Calculated properties

Calculations on a C atom (in C9H22N3, which has no bond to the surface; bonded to 3 H and N; one of 2 alike) of reacted N,N'-diisopropyl-N'',N''-dimethylguanidine (turned into C9H22N3 (with H from the slab, with no bond to the surface)) on α-cristobalite SiO2(101) with 4.9 Q³ silanols/nm² (surface coverage 0.61 nm⁻²) with PBEsol ΔSCF on r²SCAN+rVV10 geometries (remark: not checked against measurements; other products may be lower) yield a core-level C 1s binding-energy shift (relative to C bonded to 3 H and N in gaseous Hguan, a mean over 2 such atoms) of 0.47 eV.